Computed values

Within RPBE on r²SCAN geometries, sodium in place of an titanium atom in amorphous Ru50Ti50 (mean over sites) (remark: not checked against measurements; a learned potential made the glass; some hops don't start from their lowest state; only 1 site gave a value; sites were chosen for an easy hop of the host's atom) is found to have a dopant–vacancy pair binding energy, adjacent Ti vacancy, positive if attractive of 0.06 eV.
Within DD-r²SCAN, a W interstitial defect (W_i) in zinc-blende gallium arsenide (net spin 3 μB at charge +3 and 2 μB at charge +2) (remark: such values missed their lab check) is found to have a relaxation energy in charge state +3, from the equilibrium geometry of charge state +2 of 0.15 eV, a Huang–Rhys factor S for relaxation in charge state +3 from the geometry of charge state +2 of 10, an effective vibrational energy ħΩ of the charge +3 state along the +3/+2 configuration coordinate of 14 meV, a relaxation energy in charge state +2, from the equilibrium geometry of charge state +3 of 0.16 eV, a Huang–Rhys factor S for relaxation in charge state +2 from the geometry of charge state +3 of 9.6 and an effective vibrational energy ħΩ of the charge +2 state along the +3/+2 configuration coordinate of 16 meV.
Within G0W0@ωB97X-D3(BJ)//ωB97X-D3(BJ), gaseous SiMe2(NMe2) (name: (dimethylamido)dimethylsilicon) (remark: not checked against measurements) is found to have a binding energy of occupied level 7 counted down from the HOMO, degenerate levels counted once of 13.1 eV, a binding energy of occupied level 8 counted down from the HOMO, degenerate levels counted once of 13.9 eV, a binding energy of occupied level 9 counted down from the HOMO, degenerate levels counted once of 14.2 eV, a binding energy of occupied level 10 counted down from the HOMO, degenerate levels counted once of 14.8 eV, a binding energy of occupied level 11 counted down from the HOMO, degenerate levels counted once of 15.3 eV and a binding energy of occupied level 12 counted down from the HOMO, degenerate levels counted once of 15.6 eV.
Within r2SCAN meta-GGA, a La substitutional on Ca complexed with a La substitutional on Ca (La_Ca–La_Ca) in α-calcium fluoride (in its lowest form at each charge) (remark: the spin is unsure; the supercell may bias an open shell's anisotropy; not checked against measurements) is found to have a minimum dE_f/dε over defect orientations for biaxial tensile strain in the (001) plane, charge state 0 of -236 meV/%, an upper bound over defect orientations of the formation energy change per unit tensile biaxial strain in the (001) plane, defect charge 0 of -113 meV/%, a strain sensitivity of the defect formation energy under [110] uniaxial tensile stress, signed minimum over orientations (q = 0) of -63 meV/% and a maximum ∂E_form/∂ε over orientations, uniaxial tension along [110] with lateral relaxation, charge state 0 of 3 meV/%.
Within transition-state theory on r²SCAN+rVV10, the reaction Ti(NMe2)4 → Ti(NMe2)3* + NMe2* (dissociative adsorption) on uncovered Nb(110) surface (1.23 nm² cell) (remark: this method missed its lab check on barriers; its electronic state is in doubt) is found to have a log10 of the rate constant in s⁻¹ from the adsorbed state at 100 °C of 6.5, a log10 of the rate constant in s⁻¹ from the adsorbed state at 200 °C of 7.8, a log10 of the rate constant in s⁻¹ from the adsorbed state at 300 °C of 8.6 and a log10 of the rate constant in s⁻¹ from the adsorbed state at 400 °C of 9.2.
An O atom (bonded to 2 In and 2 Zn; to 2 In and 1 Zn without the defect; 3.86 Å from the defect) at interstitial H (charge -1; as a hydroxyl; nearest metals Zn at 2.5 Å, In at 2.5 Å, Zn at 2.5 Å, In at 2.6 Å and Zn at 2.6 Å) in amorphous InGaZnO4 cooled from the melt at 3 K/ps was studied in r2SCAN meta-GGA (remark: not checked against measurements; a learned potential made the glass; it may ionize in a larger cell; metals trap two of the electrons, and in HSE06 such forms are almost never as stable as charge +1; includes a lasting rearrangement of the glass; without the cell's charged background, about 0.2 eV higher per unit of positive charge; with the core hole its sign may differ), where its initial-state oxygen 1s core-electron binding energy minus its mean value in the film without defects equals -0.30 eV and its initial-state chemical shift of the O 1s XPS binding energy from the same atom's defect-free value equals 0.10 eV.
Within r2SCAN meta-GGA, sigma-5 (210)[001] symmetric tilt grain boundary in fcc Rh with In impurity (substituting for Rh 1.1 Å from the boundary plane, one solute atom per 0.81 nm²) (remark: this method missed its lab check) is found to have a segregation energy from substitutional solution in bulk rhodium (negative when the solute is bound) of -0.25 eV.
gaseous nBuNH2 (name: butylamine) was studied in binary-encounter-Bethe (BEB) theory on G0W0 levels//ωB97X-D3(BJ) (remark: not checked against measurements), where its total ionisation cross section σ_ion for 70 eV electrons equals 14.5 Å², its total ionisation cross section σ_ion for 100 eV electrons equals 14.1 Å², its total ionisation cross section σ_ion for 200 eV electrons equals 11.2 Å², its total ionisation cross section σ_ion for 500 eV electrons equals 6.53 Å² and its total ionisation cross section σ_ion for 1000 eV electrons equals 3.95 Å².